{"compound": "aniline adsorbed on GaAs(100)-(2×2), ending in As dimers with one H each", "system": "molecular adsorption, coverage 0.78 nm⁻²", "method": "r2SCAN+rVV10", "smallest interatomic distance between non-bonded adsorbate H and surface As atoms [Å]": 2.95}